compound & case & method & remark & result \\
\hline
isolated slab with 4 metal-atom layers built from bulk ferroelectric Pca21 Hf₀.₅Zr₀.₅O₂ in the (001) orientation & bare slab with optimized in-plane lattice, c as the polar axis, Hf planes alternating with Zr planes, areas and positive/negative faces defined as cut & r2SCAN+rVV10 & not checked against measurements; the film left that phase as it relaxed, and what it became depends on the search & average bond length in cation layer 1 from the positive polar surface 2.066 Å; average bond length in cation layer 2 from the positive polar surface 2.109 Å; average bond length in cation layer 3 from the positive polar surface 2.109 Å; average bond length in cation layer 4 from the positive polar surface 2.066 Å \\
freestanding (10-10)-oriented α-Al₂O₃ (corundum structure, R-3c) film 12 cation layers thick & ε_∥ = -2% (biaxial), both faces clean, (hkl) in the 4.8 × 4.8 × 13.0 Å setting & r2SCAN+rVV10 & not checked against measurements & average nearest-neighbour bond length in cation plane 1 counted inwards from the surface (mean of upper and lower faces) 1.792 Å; average nearest-neighbour bond length in cation plane 2 counted inwards from the surface (mean of upper and lower faces) 1.857 Å; average nearest-neighbour bond length in cation plane 3 counted inwards from the surface (mean of upper and lower faces) 1.865 Å; average nearest-neighbour bond length in cation plane 4 counted inwards from the surface (mean of upper and lower faces) 1.887 Å; average nearest-neighbour bond length in cation plane 5 counted inwards from the surface (mean of upper and lower faces) 1.886 Å; average nearest-neighbour bond length in cation plane 6 counted inwards from the surface (mean of upper and lower faces) 1.880 Å \\
free-standing ZrO₂ slab (parent phase: monoclinic P21/c, orientation: (111), cation layers: 5) & HF uptake: 1 per 49 Å² per face & r2SCAN+rVV10 & not checked against measurements & average nearest-neighbour bond length in cation plane 1 counted inwards from the surface (mean of upper and lower faces) 2.120 Å; average nearest-neighbour bond length in cation plane 2 counted inwards from the surface (mean of upper and lower faces) 2.137 Å; average nearest-neighbour bond length in cation plane 3 counted inwards from the surface (mean of upper and lower faces) 2.141 Å \\
unsupported (001) slab of rutile TiO₂ (space group P42/mnm) containing 10 cation layers & double-sided adsorption, 4 HCl per side per (2×2) cell of 84 Å² & r2SCAN+rVV10 & not checked against measurements & average nearest-neighbour bond length in cation plane 1 counted inwards from the surface (mean of upper and lower faces) 1.958 Å; average nearest-neighbour bond length in cation plane 2 counted inwards from the surface (mean of upper and lower faces) 1.930 Å; average nearest-neighbour bond length in cation plane 3 counted inwards from the surface (mean of upper and lower faces) 1.939 Å; average nearest-neighbour bond length in cation plane 4 counted inwards from the surface (mean of upper and lower faces) 1.946 Å; average nearest-neighbour bond length in cation plane 5 counted inwards from the surface (mean of upper and lower faces) 1.948 Å \\